crystal  space group  system  theory  remark  result
TaNb4Ga3  C2/c, No. 15  neutral tantalum vacancy (V_Ta), 32-site supercell  HISS  -  density of states within about 0.4 eV of the Fermi energy 0.372 states/eV per atom
Ru5Pt7  Cm  Au substituting for Pt (site 1 of 7), 1 in 21  DFT (r2SCAN)  -  density of states within about 0.4 eV of the Fermi energy 0.995 states/eV per atom
CuTi2Sb3  P-4m2, No. 115  tin dopant on an antimony site (Sn_Sb) (5-fold site), 1 out of 12  vdW-DF2  -  density of states within about 0.4 eV of the Fermi energy 0.761 states/eV per atom
BaSrCoWO6  F-43m  neutral Ba vacancy, 40-atom cell  DFT (r2SCAN)  not the ground state; doubtful: the run may have ended in a false, metastable or unconverged electronic or spin state  density of states within about 0.4 eV of the Fermi energy 0.232 states/eV per atom; DOS spin polarization near E_F -91.78 %
Y2LuAu5  Amm2, No. 38  -  hybrid DFT (HSE06)  -  density of states within about 0.4 eV of the Fermi energy 0.455 states/eV per atom
Ta3Ru4Al  P4/mmm  -  DFT (PBEsol)  -  density of states within about 0.4 eV of the Fermi energy 0.603 states/eV per atom
CaGa3Al  I4mm, No. 107  zinc dopant on an aluminum site (Zn_Al), 1 out of 9  DFT (r2SCAN)  doubtful  density of states within about 0.4 eV of the Fermi energy 0.229 states/eV per atom
RhZnSb  F-43m  -  hybrid DFT (HSE06)  -  density of states within about 0.4 eV of the Fermi energy 0.438 states/eV per atom
Mn3Al4  I4/mmm, No. 139  copper dopant on a manganese site (Cu_Mn) (8-fold site), 1 out of 15  r²SCAN+rVV10  -  density of states within about 0.4 eV of the Fermi energy 0.507 states/eV per atom; DOS spin polarization near E_F -37.40 %; net magnetic moment of the simulation cell (spin only) 42.56 μB; largest local spin magnetic moment μ_spin 3.490 μB
Sc3Rh4Ga  R-3m, No. 166  copper dopant on a rhodium site (Cu_Rh) (8-fold site), 1 out of 16  r²SCAN+SOC  -  density of states within about 0.4 eV of the Fermi energy 0.385 states/eV per atom
YAuSi  P31m, No. 157  -  HSE03  -  density of states within about 0.4 eV of the Fermi energy 0.155 states/eV per atom
Nb16CuRh15  I4/mmm  -  DFT (r2SCAN)  -  density of states within about 0.4 eV of the Fermi energy 0.824 states/eV per atom